Simulation summary

Experiment gives F2 (solid) at ambient pressure a density of 1.9 g/cm³. F (#69) (at 2 GPa) was studied in r2SCAN+D3(BJ), where its D$_{calc}$ equals 2.553 g/cc.
GaAlN2 (P-4m2) (at 10 GPa) was studied in DFT-r2SCAN, where its volume change equals -4.378 %.
SnPb$_{2}$Se$_{3}$ (#71) was studied in DFT-r2SCAN, where its atomic volume equals 28.8 Å3/atom.
Within DFT-HSE06, Zn$_{4}$BeSe$_{3}$Te$_{2}$ (#44) is found to have a computed band-gap energy of 2.24 eV.